Simulation summary

We ran PET-OMat-S (machine-learned potential) on tetragonal GaZn2Nb [P4/mmm, tetragonal] (-0.75% axial strain in the [100] direction) (remark: without LO-TO splitting) and found that its top optical phonon is 240 cm⁻¹.
When rhombohedral ordered PbS0.2Te0.8 [R3m, rhombohedral] is calculated with hybrid DFT (HSE06) (remark: without LO-TO splitting), the top optical phonon is 209 cm⁻¹.
When BaMg2Sb2 [Fddd] is calculated with DFT (r2SCAN) (remark: without LO-TO splitting), the top optical phonon is 281 cm⁻¹.
We ran MACE-MPA-0 (machine-learned potential) on tetragonal CuPd2 [I4/mmm, tetragonal] (using the Au2Cu cell parameters) (remark: without LO-TO splitting) and found that its top optical phonon is 153 cm⁻¹.
We ran DFT (r2SCAN) on orthorhombic ordered K0.5Li0.5CuBr2 [I222, orthorhombic] (remark: without LO-TO splitting) and found that its top optical phonon is 303 cm⁻¹.
When tetragonal Zn2CdBe2Te5 [I-4m2, tetragonal] is calculated with hybrid DFT (HSE06) (remark: without LO-TO splitting), the top optical phonon is 484 cm⁻¹.
We ran DFT (PBEsol) on MgHgTe2 [Pmn21] (at 2 GPa) (remark: without LO-TO splitting) and found that its top optical phonon is 277 cm⁻¹.
When trigonal ordered In0.5Ga0.5P0.75As0.25 [P3m1, trigonal] is calculated with PET-MAD-S 1.6 (machine-learned potential) (remark: without LO-TO splitting), the top optical phonon is 370 cm⁻¹.
We ran DFT (PBEsol) on monoclinic ordered Mg0.5Zn0.5SnTe2 [C2/m, monoclinic] (remark: without LO-TO splitting) and found that its top optical phonon is 198 cm⁻¹.
We ran hybrid DFT (HSE06) on orthorhombic W2VTi [Cmmm, orthorhombic] (remark: without LO-TO splitting) and found that its top optical phonon is 256 cm⁻¹.
We ran r2SCAN+rVV10 on trigonal SnZrSeTe3 [P3m1, trigonal] (remark: without LO-TO splitting) and found that its top optical phonon is 228 cm⁻¹.
We ran DFT (r2SCAN) on V7Re [I4/mmm] (remark: without LO-TO splitting) and found that its top optical phonon is 296 cm⁻¹.
When cubic VLi3Te4 [P-43m, cubic] is calculated with DFT (r2SCAN) (remark: without LO-TO splitting), the top optical phonon is 372 cm⁻¹.
We ran PET-OMat-S (machine-learned potential) on Mg6SiO8 [Fm-3m] (remark: without LO-TO splitting) and found that its top optical phonon is 630 cm⁻¹.
We ran MACE-MPA-0 (machine-learned potential) on tetragonal Ga3B4P7 [I-4m2, tetragonal] (remark: without LO-TO splitting) and found that its top optical phonon is 512 cm⁻¹.
When SrCuIn2Ge [I4mm] is calculated with DFT (r2SCAN) (remark: without LO-TO splitting), the top optical phonon is 219 cm⁻¹.